DFT results

| crystal | case | functional | remark | 2D in-plane polarisation [pC/m] | metal-ion effective charge averaged over its polar off-centering [e] |
|---|---|---|---|---|---|
| an SnS-type monolayer of GeSe | at +4% strain along the zigzag axis with the other axis held, relaxed from a polar start | HSE06 on r²SCAN+rVV10 geometries | not checked against measurements | 450 | 4.2 |
| SnS-structured SnS in the monolayer limit | with -4% biaxial strain applied, after relaxing an initially polar structure | HSE06 on r²SCAN+rVV10 geometries | not checked against measurements | 290 | 4.7 |